Computed values

Q: What does ωB97M-V/SMD//B3LYP-D4 with 12 explicit outer waters give for aqueous-phase [In(H3SiO4)(H2O)5]2+ (octahedral, singlet, ligand bound by 1 O, protonated at O ×3; ligand, in any protonation state: silicate)?
A: The total intrinsic atomic orbital charge on the outer waters is 0.80 e.

Q: What does PBEsol + Boltzmann transport with a constant mean free path give for InMgLi2 (space group Fm-3m, no. 225) (r2SCAN lattice parameters and atomic positions) (remark: not checked against measurements)?
A: The transverse orbital magnetoresistance Δρ/ρ (averaged over three axes, with field times mean free path at 100 T nm) is 0.70 %, the transverse orbital magnetoresistance Δρ/ρ (averaged over three axes, with field times mean free path at 1000 T nm) is 28 %, the longitudinal orbital magnetoresistance Δρ/ρ (averaged over three axes, with field times mean free path at 100 T nm) is 0.37 % and the longitudinal orbital magnetoresistance Δρ/ρ (averaged over three axes, with field times mean free path at 1000 T nm) is 14 %.

Q: What does DFT-PBEsol give for Cu segregant at the coincidence interface between Rh(111) and β-Si3N4(0001) (area per solute 1.56 nm², supercell with 25:3 surface cells, rotation angle 30°, in-plane strains in Si3N4 of 2% and 2%) (remark: the same calculation in r2SCAN missed its lab check; an idealized interface, with no sites tried inside the Si3N4; includes a transfer of charge that parted faces wouldn't have)?
A: The Rice-Wang change in the work of separation per solute atom (negative if embrittling) (solute on the Si3N4 fracture surface) is 0.75 eV.

Task: estimate the DFT-r2SCAN result for a B substitutional neighboring an In substitutional (BSi–InSi) in diamond cubic Si (lowest-energy configuration for each charge state) (remark: the pair may not be bound).
Answer: lowest principal value of the elastic dipole (positive if it expands the crystal) (charge -2, Fermi level at the valence band top) -4.2 eV, middle principal value of the elastic dipole (positive if it expands the crystal) (charge -2, Fermi level at the valence band top) -4.2 eV and highest principal value of the elastic dipole (positive if it expands the crystal) (charge -2, Fermi level at the valence band top) -2.4 eV

Q: What does DFT-r2SCAN give for In4IrSr (space group Pmma, no. 51) (lattice constants b < c < a)?
A: The lattice constant a is 8.696 Å, the lattice constant b is 4.344 Å and the lattice constant c is 7.699 Å.

Task: estimate the r2SCAN+rVV10 result for the reaction RuO4 → RuO3* + O* at a full inhibitor layer of HCOOH (bound by HCOOH → CHO2* + ½ H2; 7.6 per nm²), less one molecule per cell, on Ru (0001), bare (slab cell with a surface area of 1.57 nm²) (remark: not checked against measurements; its electronic state is in doubt; the inhibitors move aside, over an unknown barrier).
Answer: transition-state energy (relative to the separated reactants) -1.74 eV, activation barrier (from the adsorbed state) 0.87 eV and shift of the transition-state energy by the inhibitor (inhibited less uninhibited surface, each at its best site) 3.52 eV

Q: What does DFT-HSE06 give for an N atom (bonded to 4 Ga at 1.94 to 1.95 Å; 5.8 Å into the Al0.25Ga0.75N from the interface at the N face (000-1) of Al0.25Ga0.75N) in a stack of SiO2/Al0.25Ga0.75N system (polar Al0.25Ga0.75N orientations) (remark: one small model of the interface)?
A: The intrinsic-atomic-orbital (IAO) charge of N (ground state) is -0.86 e.

Task: estimate the HSE06 ΔSCF result for an Al atom (bonded to 1 F at 1.69 Å, 2 O at 1.74 to 1.81 Å and 1 N at 1.82 Å; bonded to the added F; 0.7 Å into the amorphous Al2O3 from the interface at the N face (000-1) of Al0.25Ga0.75N) at an O vacancy with added 2 F (charge 0; 1.2 Å into the amorphous Al2O3 from the interface at the N face (000-1) of Al0.25Ga0.75N) in a stack of Al2O3 layer on the (0001) surface of Al0.25Ga0.75N (remark: atoms' shifts narrowly missed their lab check; one small model of the interface; the glass has partly ordered; the frozen core made Al's shifts 12% off in test molecules).
Answer: core-level Al 2p binding-energy shift (relative to the same atom without the defect) 0.40 eV

Task: estimate the scalar-relativistic CCSD(T) result for the C–Ta pair (neutral atoms, isolated) (lowest electronic state found, relative to the separated-atom limit) (remark: not checked against measurements).
Answer: interaction energy (0.5 Å apart) 665.4 eV, interaction energy (0.6 Å apart) 369.8 eV and interaction energy (0.7 Å apart) 211.1 eV

Task: estimate the optB88-vdW//rev-vdW-DF2 result for MoO(C6H6)* → Mo(C6H6)* + O* on Mo(110) with 10.7 × 10¹⁴ O atoms/cm² present beforehand (lateral cell area: 1.12 nm²) (remark: the same calculation in rev-vdW-DF2 missed its lab check on clean surfaces' barriers; the layer rearranges into a higher form than its reference, and a lower one may exist; the layer has a lower arrangement that the search missed; the barrier may be far too high, as the path may not begin at the reactant's lowest pose; only an estimate, as no saddle converged).
Answer: activation barrier from the adsorbed reactant 1.60 eV

Q: What does HSE06 on r2SCAN geometries give for a Zn atom (bonded to 4 O; to 5 O without the defect; 2.36 Å from the defect) at interstitial H (charge +1; as a hydroxyl; nearest metals Ga at 2.3 Å, Ga at 2.3 Å, Zn at 2.4 Å, Zn at 2.5 Å and In at 2.6 Å) in amorphous In-Ga-Zn-O (In:Ga:Zn = 2:2:1) (remark: such values missed their lab check; a learned potential made the glass; includes a lasting rearrangement of the glass)?
A: The quadrupole coupling C_Q of ⁶⁷Zn is 23.5 MHz.

Task: estimate the DD-PBE0 result for chlorine interstitial (Cl_i) in a-In-Ga-Zn-O with In:Ga:Zn = 2:1:2 (Fermi energy at EC, chemical potential set by ½Cl2) (remark: a learned potential made the glass; not checked against measurements).
Answer: standard deviation over sites of the formation energy (charge -1) 0.45 eV

Task: estimate the binary-encounter-Bethe (BEB) theory on Hartree-Fock orbitals with an ωB97M-V threshold result for gaseous ZrF4(NH3) (name: amminetetrafluorozirconium) (remark: not checked against measurements; Hartree-Fock's electronic state may differ from DFT's).
Answer: total electron-impact ionization cross section at 200 eV 8.79 Å², total electron-impact ionization cross section at 500 eV 5.80 Å² and total electron-impact ionization cross section at 1000 eV 3.69 Å²

Task: estimate the DFT-PBEsol result for polar orthorhombic (Pca21) HfO2 with Mg on 3.12% of the cation sites and compensating vacancies on 1.56% of the O sites (clamped to the polar phase's (111) plane at -3% biaxial strain, in its own lowest orientation, one quasi-random Hf31MgO63 cell) (remark: not checked against measurements).
Answer: theoretical band gap (counting any defect levels) 3.8 eV

Task: estimate the transition-state theory on r2SCAN+rVV10 result for the reaction SiH2* → SiH* + H* (decomposition of an adsorbed fragment; the group's H moves to a surface Si atom that is two bonds from its site) bridging the two atoms of one dimer (Si and Si) on otherwise clean Si(001)-(2×1) with one Ge substituent in the nearest equivalent top site unbonded to the site (lateral cell area of 2.36 nm²) (remark: this method missed its lab check on barriers; the path was followed in a higher electronic state).
Answer: log10 of the rate constant of crossing the barrier in s⁻¹ (400 °C) 5.3, log10 of the rate constant of crossing the barrier in s⁻¹ (600 °C) 7.1, log10 of the rate constant of crossing the barrier in s⁻¹ (800 °C) 8.2 and log10 of the rate constant of crossing the barrier in s⁻¹ (1000 °C) 9.0

Q: What does DFT (LDA) give for CaTiO3 (perovskite, 8 f.u. cell, 7 Sn in place of Ti) (single stress-free SQS, space group P-1, pseudocubic axes a ≤ b ≤ c, single-domain response at 0 K and constant strain) (remark: not checked against measurements; r2SCAN+rVV10 overestimates undoped CaTiO3's permittivity)?
A: The permittivity between fields of ±1 MV/cm (along a) is 26.5, the polarization induced by 1 MV/cm (along a) is 2.26 μC/cm² and the energy density stored at 1 MV/cm (along a) is 1.13 J/cm³.

Task: estimate the rev-vdW-DF2 result for the reaction Ru(chd)(CO)* → Ru(CO)* + chd* on Al-terminated RuAl(100) (chd: 1,3-cyclohexadiene) (remark: this method puts whole depositions too far uphill).
Answer: reaction energy (each species adsorbed separately) 0.67 eV

Task: estimate the DFT-PBEsol result for the band of the N-H stretch of hydrogen-bonded NH2 bonded to two Si (the higher in wavenumber of 2 such; one mode per cell) at the reacting site before the step N-MoF5* + N2H4 → N-MoF4(NHNH2)* + HF (earlier: MoF6 binds at N-H and loses F as HF; one surface proton had also moved) on β-Si3N4(0001) with 6.0 NH2 and 6.0 NH per nm² (1.5 nm² cell) (remark: not checked against measurements; rough, from few k-points).
Answer: infrared intensity (per cell, summed over both in-plane directions) 930 km/mol

Q: What does a collision-limit estimate on ωB97M-V//PBE0-D3(BJ) give for the gas-phase reaction HfCl → Hf + Cl (remark: not checked against measurements; spin-orbit coupling is treated only roughly)?
A: The log10 of an upper bound on the high-pressure rate constant in s⁻¹ (200 °C) is -37.1, the log10 of an upper bound on the high-pressure rate constant in s⁻¹ (300 °C) is -28.0 and the log10 of an upper bound on the high-pressure rate constant in s⁻¹ (400 °C) is -21.7.

Task: estimate the DD-RSH-CAM result for a Ti-for-Al substitution (TiAl) in Al3YN4 (space group Cm, no. 8) (alloy with ordered site occupancy, 2a crystallographic site with 4 adjacent nitrogen atoms, 1.95 Å away on average) (remark: a further charge may be stable; this method missed its lab check).
Answer: highest stable charge 1 e and lowest stable charge 0.00 e

Q: What does r2SCAN+rVV10 give for the etch reaction CuCl2(s) + 2 CH4(g) → Cu(CH3)2(g) + 2 HCl(g) of bulk solid phase of CuCl2 (space group C2/m)?
A: The overall reaction energy per atom removed is 5.15 eV.

Q: What does optB88-vdW//rev-vdW-DF2 give for the reaction TiI4* + AlCl2* → AlCl2I* + TiI3* on Al-terminated γ-TiAl(110) (remark: the same calculation in rev-vdW-DF2 missed its lab check; an adsorbed state has a lower form, perhaps behind a barrier; DFT didn't follow the whole path)?
A: The activation barrier from the separately adsorbed reactants is 0.09 eV.

Q: What does DFT (LDA) give for α-PbO2-type TiO2 with 2 Al for Ti and 2 Ta for Ti in 8 formula units (lowest arrangement found, stress-free) (remark: the same calculation in r2SCAN+rVV10 missed its lab check; these methods wrongly put other TiO2 phases below rutile; the α-PbO2-type cell's phonons weren't tested)?
A: The energy relative to the rutile phase is -67.8 meV per formula unit.

Q: What does a collision-limit estimate on PBE0-D3(BJ) give for the gas-phase reaction Ga(acnac) → Ga + acnac (acnac: 4-methylamino-3-penten-2-onato) (remark: not checked against measurements)?
A: The log10 of an upper bound on the high-pressure rate constant in s⁻¹ (200 °C) is -25.6, the log10 of an upper bound on the high-pressure rate constant in s⁻¹ (300 °C) is -18.2 and the log10 of an upper bound on the high-pressure rate constant in s⁻¹ (400 °C) is -12.9.